According to r2SCAN, disilicon dinitride oxide (Cmc2₁, No. 36) (sinoite structure, axes c < b < a, uniaxial tension along [010], other stresses relaxed) has a Young's modulus E in the linear elastic regime of 228 GPa. According to RPBE//rev-vdW-DF2, adsorbed SiBr₃N(CH₃)₂ splitting into adsorbed N(CH₃)₂ and SiBr₃ on tetragonal MoSi₂(110) with Mo/Si termination (remark: only an estimate, as no saddle converged) has an Ea,app (from the gas-phase reactant) of 0.50 eV. At the HSE06 level, Zr on Hf's site next to interstitial O in HfO2 (Pca21) (charge -1, spin 1/2, about C1 symmetry, nucleus: Hf with 8 O at 2.06 to 2.48 Å, 2.1 Å from the atom with the most spin) (remark: this charge is never the stable one; the electron may be partly the host's own; the isotropic part lacks core polarization) shows an isotropic hyperfine coupling constant of ¹⁷⁷Hf of -25.3 MHz and a ¹⁷⁷Hf anisotropic hyperfine parameter b (A∥ = a + 2b) of 0.90 MHz. According to r2SCAN, Co substituting for Ti at the (131) twin boundary in C54 TiSi2 (2.74 solute atoms per nm², with a the shortest axis and c the longest) has a minimum Co-Si distance of 2.33 angstrom, a q_Bader(Co solute) of -0.39 e and a Δδn (normal expansion, relative to clean GB) of -0.01 angstrom. According to PBEsol, the band of the bend of OH bonded to Si (mixed with the Si-O stretch of OH bonded to Si; one mode per cell) at the reacting site after the step O-HfCl3* + H2Se → O-HfCl2(SeH)* + HCl (earlier: HfCl4 binds at O-H and loses Cl as HCl) on α-cristobalite SiO2(101) with 4.9 single silanols per nm² (1.6 nm² cell) (remark: such values missed their lab check in r2SCAN+rVV10; the product may have lower forms) has a harmonic vibrational frequency of 996 cm^-1. According to r2SCAN, an O atom (bonded to 3 Ga; 2.70 Å from the defect) at an O vacancy holding one H (charge -1; as H on metal; the missing O was bonded to 3 Ga; nearest metals Ga at 1.5 Å, Ga at 1.7 Å, Ga at 2.0 Å, Ga at 3.1 Å and Ga at 3.3 Å) in a-Ga₂O₃ (remark: such values missed their lab check; a learned potential made the glass; metals trap two of the electrons) has an electric quadrupole coupling constant C_Q of the O-17 nucleus of 6.11 MHz and a quadrupolar asymmetry parameter ηQ of 0.31. At the r²SCAN ΔSCF on r²SCAN+rVV10 geometries level, a Cl atom (in ClH2Si; bonded to Si; accepting 2 H bonds from N) of the adsorbed product of the step N-H* + SiH2Cl2 → N-SiH2Cl* + HCl on NH/TiN(111) (1 ML, bulk-continuation N sites) (adsorbed at an areal density of 1.08/nm²) (remark: not checked against measurements; an idealized termination; the product may have lower forms; the hole is probably overscreened in this small cell) shows a ΔBE(Cl 2p3/2) vs. Cl bonded to Si in SiH₂Cl₂(g) (adsorbate-free surface work function Φ added) of -3.62 eV and a Cl 2p3/2 BE shift due to final-state effects, referenced to Cl bound to Si in SiH₂Cl₂ vapor (WF of the adsorbate-free surface added to the BE) of -1.94 eV. At the HSE06 level, interstitial-type O defect near the boundary of non-crystalline Hf₀.₅Zr₀.₅O₂ on non-crystalline SiO₂ (5.8 Å inside a-Hf₀.₅Zr₀.₅O₂ from interface 2, coordinated by 2 O (q = +2) or by 1 Hf and 2 Zr (q = -2), EF = EV of a-Hf₀.₅Zr₀.₅O₂, O₂ molecule reference) (remark: one site in one model; its depth differs with its charge; not checked against measurements) shows a formation energy (q = +2) of -1.49 eV, a formation energy (q = +1) of -0.05 eV and a formation energy (q = -1) of 3.36 eV. At the HSE06 level, a vacancy on the Ga site near the interface of HfO₂ and GaN (0001) (GaN side of interface 1, the Ga-face (0001) of GaN facing HfO₂, 6.1 Å in, 4 N neighbours) (remark: one site in one model; the defect moves or rebonds away from this site; this method missed its lab check) shows an ε(+4/+3) − E_VBM, GaN of 0.30 eV, an energy from the +4/+3 defect transition level up to the GaN CBM of 2.91 eV, an E(+4/+3) − EV, with EV of amorphous HfO₂ of 1.42 eV, an E_CBM(a-HfO₂) − ε(+4/+3) of 4.13 eV, an ε(+3/0) − E_VBM, GaN of 1.03 eV and an energy from the +3/0 defect transition level up to the GaN CBM of 2.18 eV. At the HSE06 on r²SCAN geometries level, an O atom (bonded to 1 In and 2 Ga; 3.80 Å from the defect) at an O vacancy (charge +2; the missing O was bonded to 1 In and 2 Ga; nearest metals Ga at 2.2 Å, In at 2.3 Å, Ga at 2.7 Å, Ga at 2.9 Å and Ga at 3.3 Å) in amorphous oxide of In and Ga in the atomic ratio 1:5 (remark: such values missed their lab check; a learned potential made the glass) shows an electric quadrupole coupling constant C_Q of the O-17 nucleus of 6.58 MHz. According to HSE06, the (V_N + Be_B) complex in zinc blende boron nitride (charge -1, spin 1/2, about Cs symmetry, nucleus: B with 4 N at 1.56 to 1.57 Å, 2.5 Å from the atom with the most spin) (remark: in a test radical the isotropic part was over 25% off the all-electron value) has a ¹¹B isotropic HFCC of 12.4 MHz and a dipolar hyperfine coupling T of ¹¹B (A∥ = a_iso + 2T) of 1.18 MHz. At the B2GP-PLYP-D3(BJ)//ωB97X-D3(BJ) level, gaseous ZrH (name: zirconium monohydride) (remark: this method's mean absolute error is over its lab check's limit; a ground state's spin is unsure; spin-contaminated) shows an adiabatic electron affinity Eea of 0.69 eV.